Computed values

With N12, we obtain for the (100) surface of Hf6MoAl (I4/mmm) (11.3 Å film) a density of states within about 0.2 eV of the Fermi level of 0.966 states/eV per atom.
Calculations on Cu2ZnBr4 (I-42m) with DFT-HSE06 yield a formation energy of -0.79 eV/atom.